- Cu3ScLa2Sb4 (I-42d, No. 122), temperature: 300, bands: hse06, doping: 20: r²SCAN's bands fitted to HSE06's (with spin-orbit coupling) signed HSE06+SOC energy gap of the underlying bands (negative = overlap) 0.17 eV
- WScB4 (Cmmm, No. 65), temperature: 600, bands: hse06, doping: 20: r²SCAN's bands fitted to HSE06's (with spin-orbit coupling) signed HSE06+SOC energy gap of the underlying bands (negative = overlap) -0.23 eV
- dimorphite (As4S3) (Pnma), temperature: 600, bands: hse06, doping: 21: r²SCAN's bands fitted to HSE06's (with spin-orbit coupling) signed HSE06+SOC energy gap of the underlying bands (negative = overlap) 2.70 eV
- ScCuSe2 (P3m1, No. 156), temperature: 600, bands: hse06, doping: 21: r²SCAN's bands fitted to HSE06's (with spin-orbit coupling) signed HSE06+SOC energy gap of the underlying bands (negative = overlap) 1.45 eV
- Bi4Ba3 (Fdd2, No. 43), temperature: 600, bands: hse06, doping: 20: r²SCAN's bands fitted to HSE06's (with spin-orbit coupling) signed HSE06+SOC energy gap of the underlying bands (negative = overlap) 0.13 eV
- YBi (yttrium bismuthide) (P-6m2, No. 187): r²SCAN's bands fitted to HSE06's (with spin-orbit coupling) signed HSE06+SOC energy gap of the underlying bands (negative = overlap) -0.07 eV
- Sn2PbGeTe4 (Cm, No. 8), temperature: 600, bands: hse06, doping: 19: r²SCAN's bands fitted to HSE06's (with spin-orbit coupling) signed HSE06+SOC energy gap of the underlying bands (negative = overlap) 0.41 eV
- AuCdCuSiTe4 (I-4, No. 82), temperature: 300, bands: hse06, doping: 19: r²SCAN's bands fitted to HSE06's (with spin-orbit coupling) signed HSE06+SOC energy gap of the underlying bands (negative = overlap) 1.03 eV
- Cu3O (P4_2/nnm, No. 134), temperature: 600, bands: hse06, doping: 21: r²SCAN's bands fitted to HSE06's (with spin-orbit coupling) signed HSE06+SOC energy gap of the underlying bands (negative = overlap) 0.95 eV
- CdSb2 (I4_122, No. 98), temperature: 300, bands: hse06, doping: 19: r²SCAN's bands fitted to HSE06's (with spin-orbit coupling) signed HSE06+SOC energy gap of the underlying bands (negative = overlap) 0.34 eV
- LiGeTe2 (P-1, No. 2), temperature: 600, bands: hse06, doping: 21: r²SCAN's bands fitted to HSE06's (with spin-orbit coupling) signed HSE06+SOC energy gap of the underlying bands (negative = overlap) 1.04 eV
- MgCdSb4 (F222), temperature: 600, bands: hse06, doping: 19: r²SCAN's bands fitted to HSE06's (with spin-orbit coupling) signed HSE06+SOC energy gap of the underlying bands (negative = overlap) 0.93 eV
- IrPTe (P2_13, No. 198), temperature: 600, bands: hse06, doping: 21: r²SCAN's bands fitted to HSE06's (with spin-orbit coupling) signed HSE06+SOC energy gap of the underlying bands (negative = overlap) 1.45 eV
- Ag2MgGeTe4 (I-42m), temperature: 900, bands: hse06, doping: 19: r²SCAN's bands fitted to HSE06's (with spin-orbit coupling) signed HSE06+SOC energy gap of the underlying bands (negative = overlap) 0.61 eV
- HfTeSe (P2/m, No. 10), temperature: 300, bands: hse06, doping: 20: r²SCAN's bands fitted to HSE06's (with spin-orbit coupling) signed HSE06+SOC energy gap of the underlying bands (negative = overlap) -0.03 eV
- ordered Sn0.75Ge0.25 (I-42d, No. 122), temperature: 300, bands: hse06, doping: 20: r²SCAN's bands fitted to HSE06's (with spin-orbit coupling) signed HSE06+SOC energy gap of the underlying bands (negative = overlap) 0.02 eV
- RhGeTe (Pbca, No. 61), temperature: 600, bands: hse06, doping: 21: r²SCAN's bands fitted to HSE06's (with spin-orbit coupling) signed HSE06+SOC energy gap of the underlying bands (negative = overlap) 0.64 eV
- SiC (silicon carbide) (R-3m, No. 166), temperature: 900, bands: hse06, doping: 19: r²SCAN's bands fitted to HSE06's (with spin-orbit coupling) signed HSE06+SOC energy gap of the underlying bands (negative = overlap) 1.78 eV
- pyrite-type PtP2 (Pa-3): r²SCAN's bands fitted to HSE06's (with spin-orbit coupling) signed HSE06+SOC energy gap of the underlying bands (negative = overlap) 1.79 eV
- TlCu2TaTe4 (Ama2), temperature: 600, bands: hse06, doping: 21: r²SCAN's bands fitted to HSE06's (with spin-orbit coupling) signed HSE06+SOC energy gap of the underlying bands (negative = overlap) 1.20 eV
- CrSi2 (I4/mmm): r²SCAN's bands fitted to HSE06's (with spin-orbit coupling) signed HSE06+SOC energy gap of the underlying bands (negative = overlap) -0.05 eV
- PtSeS (P3m1), temperature: 600, bands: hse06, doping: 20: r²SCAN's bands fitted to HSE06's (with spin-orbit coupling) signed HSE06+SOC energy gap of the underlying bands (negative = overlap) 0.57 eV
- Cu3Au3Ta2Te8 (R3m), temperature: 900, bands: hse06, doping: 19: r²SCAN's bands fitted to HSE06's (with spin-orbit coupling) signed HSE06+SOC energy gap of the underlying bands (negative = overlap) 1.54 eV
- IOCl (R-3, No. 148): r²SCAN's bands fitted to HSE06's (with spin-orbit coupling) signed HSE06+SOC energy gap of the underlying bands (negative = overlap) 2.79 eV
- Ga2Te5 (I4/m), temperature: 600, bands: hse06, doping: 19: r²SCAN's bands fitted to HSE06's (with spin-orbit coupling) signed HSE06+SOC energy gap of the underlying bands (negative = overlap) 1.44 eV
- Cs2Te2 (Pbam), temperature: 600, bands: hse06, doping: 21: r²SCAN's bands fitted to HSE06's (with spin-orbit coupling) signed HSE06+SOC energy gap of the underlying bands (negative = overlap) 1.74 eV
- CsRhTe2 (P63/mmc), temperature: 600, bands: hse06, doping: 21: r²SCAN's bands fitted to HSE06's (with spin-orbit coupling) signed HSE06+SOC energy gap of the underlying bands (negative = overlap) 0.91 eV
- GeTe (P63mc): r²SCAN's bands fitted to HSE06's (with spin-orbit coupling) signed HSE06+SOC energy gap of the underlying bands (negative = overlap) -0.15 eV
- CdCu2SiS4 (Pc, No. 7): r²SCAN's bands fitted to HSE06's (with spin-orbit coupling) signed HSE06+SOC energy gap of the underlying bands (negative = overlap) 2.54 eV
- Ni5Ti4Li4Ge5 (I-4, No. 82), temperature: 600, bands: hse06, doping: 21: r²SCAN's bands fitted to HSE06's (with spin-orbit coupling) signed HSE06+SOC energy gap of the underlying bands (negative = overlap) 0.78 eV
- RhPTe (Pbca), temperature: 600, bands: hse06, doping: 21: r²SCAN's bands fitted to HSE06's (with spin-orbit coupling) signed HSE06+SOC energy gap of the underlying bands (negative = overlap) 1.08 eV
- BiInNi2Zr2 (I-42d, No. 122), temperature: 900, bands: hse06, doping: 19: r²SCAN's bands fitted to HSE06's (with spin-orbit coupling) signed HSE06+SOC energy gap of the underlying bands (negative = overlap) 0.50 eV